At the DD-RSH-CAM level, kyanite (Al2SiO5) shows a calculated maximum gap around the Fermi energy of 10.16 eV and a calculated HOMO-LUMO energy gap ΔE_HL of 10.16 eV. As measured, it has a band gap of 9.4 eV (kyanite, 300 K, normal-incidence specular reflectance). At the r2SCAN level, InAl6P7 (I-4m2, tetragonal) shows a calculated maximum gap around the Fermi energy of 1.803 eV and a calculated HOMO-LUMO energy gap ΔE_HL of 1.803 eV.